Y$_{4}$Ba$_{3}$O$_{9}$ in #146 by r2SCAN -> bulk modulus B$_{0}$ 112 GPa
HfO2: monoclinic HfO2 with 1 C and 1 F added, and 3 O removed, in charge state −1, structure a7b110 by PBEsol -> energy relative to the initial configuration -0.70 eV
NbSiSb in #129 by r2SCAN -> calculated density 7.35 g/cm3, cohesive energy 5.01 eV/atom, density of states at the Fermi level 0.157 per eV per atom
Sn$_{2}$La$_{3}$Ba in #129 by PBE -> net spin moment 0.05 μB/atom
Li2ZnCl4 in I-42m, start: r²SCAN by GW (G₀W₀@r2SCAN) -> computed band gap E$_{g}$ 8.21 eV
BeMgC in #129 by r2SCAN -> formation energy with respect to competing phases 185 meV per atom
MgIr2Se4 in Fd-3m by HSE06 -> computed band gap E$_{g}$ 1.84 eV
Cu$_{2}$TiP$_{2}$ in #164 by r2SCAN -> net spin moment 0.00 μB/atom
LuRh3B in Pm-3m by PBE -> heat of formation -0.79 eV/atom
PdPtGe in Pnma, (011) surface by r2SCAN -> E$_{vac}$ − E$_{F}$ 4.80 eV
PtKSb in #194 by r2SCAN+rVV10 -> net spin moment 0.00 μB/atom
InTl$_{3}$Cl$_{4}$ in #221 by r2SCAN+rVV10 -> heat of formation -1.11 eV/atom
trinickel phosphide in #221 by PBE -> heat of formation -0.25 eV/atom [lab value: Ni3P (I-4): formation enthalpy = -220 kJ/mol, or -0.57 eV/atom]
10^19.4 cm⁻³ Zn-doped GaAs from growth at 480 °C and anion share 0.8 by r2SCAN -> log₁₀ of the hole density in cm⁻³ 19.40, acceptor ionization energy 0.0222 eV, log₁₀ of the solubility C$_{sol}$ in cm⁻³ 20.12, chemical-potential supersaturation -0.253 eV
Al$_{2}$KRbGe$_{2}$ in #164 by r2SCAN -> V/N 29.9 Å^3/atom
Si: the Si(001) surface with 1 N, 1 O and 1 Si added, structure 14edc8 by PBEsol -> energy relative to the initial configuration 0.13 eV
AlIrBa in #129, (001) surface plane by r2SCAN+rVV10 -> γ$_{surf}$ 0.26 J m-2
Ga$_{2}$La in #141 by r2SCAN -> net spin moment 0.00 μB/atom
Pd$_{4}$Ba$_{5}$As$_{4}$ in #71 by r2SCAN -> net spin moment 0.00 μB/atom
alpha-titanium silicocarbide by r2SCAN -> heat of formation -0.93 eV/atom
NiCoSi in #62, (013) surface plane by RPBE -> DFT-RPBE adsorption energy E$_{ads}$ of C 2.34 eV, DFT-RPBE adsorption energy E$_{ads}$ of O -0.12 eV, DFT-RPBE ΔΔE_ads(C − O) 2.47 eV
SnPbF$_{8}$ in #123 by r2SCAN+rVV10 -> calculated density 5.92 g/cm3, formation energy with respect to competing phases 33 meV per atom, cohesive energy 3.72 eV/atom
BeZnO$_{2}$ in #33 by HSE06 -> computed E$_{g}$^dir 4.82 eV
4H-SiC, doped with 10^19 cm⁻³ Al, grown at 2000 °C with anion share 1 and 10^−1 bar of hydrogen, annealed at 1200 °C by HSE06 with charged-cell correction (remark: hydrogen from H2 or its compound with the anion, whichever gives it the lower chemical potential) -> acceptor ionization energy 0.213 eV
WMoC2 in P-6m2 by r2SCAN -> net spin moment 0.00 μB/atom
BeTl$_{2}$Te$_{2}$ in #115 by r2SCAN+rVV10 -> calculated density 7.72 g/cm3, formation energy with respect to competing phases 119 meV per atom, cohesive energy 2.98 eV/atom, density of states at the Fermi level 0.09 per eV per atom
WSnSrO$_{5}$ in #62 by r2SCAN -> net spin moment 0.00 μB/atom
VMgNaO$_{4}$ in #62 by r2SCAN -> calculated density 3.27 g/cm3, formation energy with respect to competing phases 0 meV per atom, cohesive energy 5.36 eV/atom
ZnSc2S4 in Fd-3m by r2SCAN -> calculated density 3.26 g/cm3, formation energy with respect to competing phases 3 meV per atom, cohesive energy 4.90 eV/atom
Ti3Cu11Sb2 in P4mm by the learned potential PET-MAD, at its own relaxed structure and not DFT's -> V$_{0}$ (MLIP-relaxed structure) 13.71 Å^3/atom, MLIP formation energy (MLIP-relaxed structures) -0.066 eV/atom, MLIP energy above competing phases (MLIP-relaxed structures) 126 meV per atom
Sr2InN in Pmma by r2SCAN+rVV10 -> V/N 27.2 Å^3/atom
Cu$_{2}$O grown in a hydrogen ambient (10^−1 bar, 600 °C, anion share 0.2) with Li at a doping level of 10^18 cm⁻³ and given a post-growth anneal at 400 °C by r2SCAN (remark: hydrogen from H2 or its compound with the anion, whichever gives it the lower chemical potential) -> acceptor ionization energy 0.145 eV, log10(compensating charge concentration [cm^-3]) 13.69